LiTaH₄ in #123 by DFT (r2SCAN) -> interband ε2 (0.5 eV) 15, interband ε2 (0.75 eV) 14, interband ε2 (1 eV) 15, interband ε2 (1.25 eV) 15, interband ε2 (1.5 eV) 19, interband ε2 (2 eV) 13
Sc₃Ir₃Ge₂Si in #189 by DFT (r2SCAN) -> nearest neighbours (Ir–Si) 2.48 Å, nearest neighbours (Ir–Ge) 2.58 Å, nearest neighbours (Sc–Si) 2.75 Å
Pd₅PtZn₆ in #71 by DFT (r2SCAN) -> states at the Fermi level per eV per atom of its element (Pd 4d) 0.19, states at the Fermi level per eV per atom of its element (Pt 5d) 0.22, states at the Fermi level per eV per atom of its element (Zn 3d) 0.007
PdAu₃Ga₃ in #12 by DFT (r2SCAN) -> electrons per atom (filled shells, Pd 4d) 9.3, band centre from the Fermi level (filled shells, Pd 4d) -3.63 eV, electrons per atom (filled shells, Au 5d) 9.6, band centre from the Fermi level (filled shells, Au 5d) -5.10 eV, electrons per atom (filled shells, Ga 4s) 1.3, band centre from the Fermi level (filled shells, Ga 4s) -6.49 eV
Fe2MnGa in Immm by DFT (r2SCAN) -> formation energy -0.06 eV per atom
ScRhAu2 in I4/mmm by DFT (r2SCAN) -> bulk modulus 164 GPa
ZrCoH₃ in #63 by DFT (r2SCAN) -> volume 8.0 Å³ per atom
MgNi2O4 in Cm by r²SCAN+U -> electron mass (at 17° from the normal to the bc plane) 0.74 m_e, electron mass (at 17° from c) 0.92 m_e, electron mass (along b) 0.99 m_e
CuS3O9 in Cc by DFT (r2SCAN) -> bulk over shear modulus 2.98, longitudinal sound speed 4.30 km/s, transverse sound speed 2.07 km/s, mean sound speed 2.33 km/s, Debye temperature 290 K, minimum lattice thermal conductivity 0.82 W/(m K)
V₂FeRu in #123 by r²SCAN + SOC -> spin magnetisation 0.26 T
C11H12N4O in P-1 by r²SCAN+rVV10 -> formation energy -0.11 eV per atom
Y4Sb3P in Cmmm by r²SCAN+rVV10 -> formation energy -1.48 eV per atom
TlIn₂IO₈ in #65 by r²SCAN shifted to the HSE06 gap -> calculated onset above band gap 1.04 eV, onset of direct absorption at 10 per μm 3.62 eV, direct absorption at 589 nm 0.010 per μm, efficiency of an ideal solar cell 0.5 μm thick by direct absorption 5.6 %
Ba₃In(BO₃)₃ in #148 by DFT (r2SCAN) -> electron density of states mass 0.66 m_e, effective density of conduction states at 300 K 1.3e+19 per cm³, distance to the next conduction band 1.38 eV, hole mass 12 m_e, hole density of states mass 18 m_e, effective density of valence states at 300 K 1.9e+21 per cm³
La₅RuSn₂ in #55 by DFT (r2SCAN) -> plasma frequency 2.01 eV, rms Fermi velocity 2.37 ×10⁵ m/s, resistivity times mean free path 30.8 ×10⁻¹⁶ Ω m², lowest plasma frequency 1.84 eV, highest plasma frequency 2.23 eV, resistivity times mean free path along best axis 23.4 ×10⁻¹⁶ Ω m²
Ba₂AlSnSe₅ in #36 by r²SCAN+rVV10 -> mean Bader basin volume (Ba) 26.8 Å³, mean Bader basin volume (Al) 6.7 Å³, mean Bader basin volume (Sn) 20.6 Å³, mean Bader basin volume (Se) 35.9 Å³